First-principles data

## V$_{2}$Te$_{2}$O$_{7}$F$_{2}$ (P$\bar{1}$, triclinic)
r²SCAN+U+rVV10 results
electron m* at 5° relative to the a–b plane normal: 2.0 m_e
m$_{n}$* at 26° to the bc-plane normal: 2.3 m_e
electron effective mass at 26° from the b axis: 3.3 m_e

## Ti$_{5}$Pt$_{2}$C$_{3}$ (R$\bar{3}$m, rhombohedral)
DFT (r2SCAN) results
450 nm reflectance: 46 %
550 nm reflectance: 49 %
633 nm reflectance: 52 %
650 nm reflectance: 52 %

## Rh$_{3}$Pt$_{3}$Zn$_{2}$ (Pmmm, orthorhombic)
DFT (r2SCAN) results
Rh 4d contribution to N(E$_{F}$) in states per eV per Rh atom: 1.02
Pt 5d contribution to N(E$_{F}$) in states per eV per Pt atom: 0.49
Zn 3d contribution to N(E$_{F}$) in states per eV per Zn atom: 0.018

## Pt2Ag5 (C2/m)
DFT (r2SCAN) results
calculated E$_{gap}$: 0.00 eV

## Cu$_{2}$ZnAlSe$_{4}$ (I$\bar{4}$2m, tetragonal)
DFT (r2SCAN) results
Drude plasma frequency: 2.53 eV
square root of the mean-square Fermi velocity: 2.76 ×10⁵ m/s
ρλ: 23.6 ×10⁻¹⁶ Ω m²
minimum plasma frequency: 2.24 eV
maximum Drude plasma frequency: 2.66 eV
ρλ along the most favorable axis: 21.6 ×10⁻¹⁶ Ω m²

## La$_{2}$TiZnAs$_{2}$O$_{2}$ (P$\bar{4}$m2, tetragonal)
DFT (r2SCAN) results
average La Bader charge: 1.99 e
average Ti Bader charge: 1.29 e
average Zn Bader charge: 0.23 e
average As Bader charge: -1.40 e
average O Bader charge: -1.35 e

## FeNi2Pt (P4/mmm)
DFT (r2SCAN) results
unsigned on-site spin magnetic moment (Fe, w/ SOC): 3.35 μB
unsigned on-site spin magnetic moment (Ni, w/ SOC): 0.90 μB
unsigned on-site spin magnetic moment (Pt, w/ SOC): 0.38 μB
net spin moment with SOC: 5.29 μB per formula unit

## AgAlSe$_{2}$ (silver aluminium selenide) (P4$_{2}$/m, tetragonal)
hybrid DFT (HSE06) results
calculated E$_{gap}$: 3.26 eV
measured: AgAlSe2 (chalcopyrite, I-42d): band gap = 2.55 eV

## C$_{18}$H$_{10}$F$_{6}$ (P$\bar{1}$, triclinic)
hybrid DFT (HSE06) results
calculated smallest direct gap: 1.96 eV
calculated E$_{g}$ (with SOC): 1.96 eV

## Bi2ZnFeO6 (P4mm)
r²SCAN+U results
net magnetization: 0.00 Bohr magnetons per atom

## CoNi9Pt2 (P4/mmm)
DFT (r2SCAN) results
C11: 304 GPa
C12: 170 GPa
C13: 181 GPa
C33: 303 GPa
C44: 130 GPa
C66: 111 GPa

## KFeAlH$_{6}$ (P312, trigonal)
DFT (r2SCAN) results
dE_g/dP: 15.2 meV/GPa
calculated V(dE_g/dV): -0.69 eV
calculated slope of the minimum direct gap vs. ln(V/V$_{0}$): -0.77 eV
K: 45.2 GPa

## Mn$_{3}$Pt (I4/mmm, tetragonal)
DFT (r2SCAN) results
maximum integrated spin magnetization within an atomic sphere: 3.90 μB
measured: Mn3Pt (cubic, Pm-3m): ordered moment = 3 μB (for Mn, 77 K)

## Ca3Ga2As4 (C2/c)
DFT (r2SCAN) results
electron density-of-states effective mass: 0.70 m_e
N$_{C}$ (300 K): 1.5e+19 cm⁻³
energy difference between the first and second conduction bands: 0.13 eV
hole eff. mass: 0.29 m_e
DOS effective mass m*$_{DOS}$ (holes): 0.32 m_e
effective valence band density of states (300 K): 4.5e+18 cm⁻³

## EuZn2Sn2 (P21/m)
DFT (r2SCAN) results
electric field gradient V$_{zz}$ at Eu: 2.94 ×10²¹ V/m²
asymmetry parameter of the electric field gradient at Eu: 0.35
Eu NQCC (absolute value): 64.1 MHz
highest-frequency Eu NQR line: 18.8 MHz

## V$_{6}$MoMn (P4/mmm, tetragonal)
DFT (r2SCAN) results
C11: 180 GPa
C12: 162 GPa
C13: 90.3 GPa
C33: 278 GPa
C44: 25.1 GPa
C66: 88.9 GPa

## TlCuF$_{2}$ (P2$_{1}$/m, monoclinic)
r²SCAN+rVV10 shifted to the HSE06 gap results
n$_{∞}$: 2.02
high-frequency dielectric constant ε$_{∞}$: 4.09
index of refraction at 589 nm: 2.11
long-wavelength birefringence: 0.152
optical birefringence at 589 nm: 0.196
Abbe's number: 15

## Ca3Pd2Au7 (R-3m)
DFT (r2SCAN) results
electronic DOS at the Fermi energy: 0.33 per eV per atom

## C7H6Cu2I2N2 (P21/c)
r²SCAN+rVV10 results
E_above_hull: 178 meV per atom
cohesive energy: 4.74 eV/atom
ρ$_{calc}$: 3.33 g/cm3
SOC-corrected formation energy: -0.067 eV/atom

## EuPt2Si2 (P4/nmm)
DFT (r2SCAN) results
occupation n_5d per Eu atom: 2.0
centroid of the occupied Eu 5d PDOS (E$_{F}$ = 0): -3.55 eV
occupation n_4f per Eu atom: 6.7
centroid of the occupied Eu 4f PDOS (E$_{F}$ = 0): -0.35 eV
occupation n_5d per Pt atom: 8.9
centroid of the occupied Pt 5d PDOS (E$_{F}$ = 0): -4.29 eV

## Sr$_{2}$SeAt$_{2}$ (P$\bar{3}$m1, trigonal)
r²SCAN shifted to the HSE06 gap+SOC results
n$_{∞}$: 2.14
high-frequency dielectric constant ε$_{∞}$: 4.56
index of refraction at 589 nm: 2.26
long-wavelength birefringence: 0.012
optical birefringence at 589 nm: 0.017
Abbe's number: 11

## Cs$_{2}$AgRhBr$_{6}$ (Fm$\bar{3}$m, cubic)
r²SCAN+rVV10 results
occupation n_4p per Br atom: 5.5
centroid of the occupied Br 4p PDOS (E$_{VBM}$ = 0): -1.95 eV

## ScPtCuZn (F$\bar{4}$3m, cubic)
DFT (r2SCAN) results
volume per atom: 15.3 Å3/atom

## Zr$_{5}$Ge$_{2}$ (C2/c, monoclinic)
DFT (r2SCAN) results
calculated E$_{gap}$: 0.00 eV

## monoclinic Pd₂AuTe₄ (No. 12)
r²SCAN+rVV10 results
C46: -2.8 GPa

## CsHgTaCl$_{6}$ (P312, trigonal)
r²SCAN+rVV10 shifted to the HSE06 gap results
n$_{∞}$: 1.98
high-frequency dielectric constant ε$_{∞}$: 3.91
index of refraction at 589 nm: 2.64
long-wavelength birefringence: 0.218
optical birefringence at 589 nm: 1.017
direct optical absorption onset E$_{onset}$ at 1 μm⁻¹: 2.24 eV

## PtCu$_{2}$Au$_{8}$ (C2/m, monoclinic)
DFT (r2SCAN) results
average Pt Bader charge: -0.13 e
average Cu Bader charge: 0.42 e
average Au Bader charge: -0.09 e

## Ti$_{3}$Mn (Cmcm, orthorhombic)
DFT (r2SCAN) results
wavelength of the dip in reflectivity: 450 nm
reflectance at the dip: 44 %

## HfZr$_{2}$Ru$_{3}$ (P4/mmm, tetragonal)
DFT (r2SCAN) results
electronic DOS at the Fermi energy: 0.22 per eV per atom

## SrMg$_{2}$Ga (P4/nmm, tetragonal)
DFT (r2SCAN) results
Sr 4d contribution to N(E$_{F}$) in states per eV per Sr atom: 0.49
Ga 4s contribution to N(E$_{F}$) in states per eV per Ga atom: 0.020
Ga 4p contribution to N(E$_{F}$) in states per eV per Ga atom: 0.89

## BaSrZn2In2 (P-3m1)
DFT (r2SCAN) results
electric field gradient V$_{zz}$ at Ba: -3.48 ×10²¹ V/m²
asymmetry parameter of the electric field gradient at Ba: 0.00
Ba NQCC (absolute value): 19.9 MHz
highest-frequency Ba NQR line: 9.93 MHz
electric field gradient V$_{zz}$ at Sr: 3.10 ×10²¹ V/m²
asymmetry parameter of the electric field gradient at Sr: 0.00

## Sr$_{6}$Sn$_{2}$N (P$\bar{3}$m1, trigonal)
DFT (r2SCAN) results
bulk modulus divided by modulus of rigidity: 1.51
v$_{l}$: 3.62 km s⁻¹
transverse elastic wave velocity v$_{t}$: 2.14 km s⁻¹
Debye-averaged speed of sound: 2.37 km s⁻¹
Debye temperature (Θ$_{D}$): 222 K
theoretical minimum κ$_{L}$: 0.43 W/m-K